First-principles data

Compound & Space group & Case & Functional & Site-averaged size of the atomic-sphere spin moment on vanadium [Bohr magnetons] \\
\hline
Sr$_{3}$V$_{0.75}$Ti$_{1.25}$O$_{7}$ & I4/mmm, no. 139 & random mixed crystal & r2SCAN+U & 0.75 \\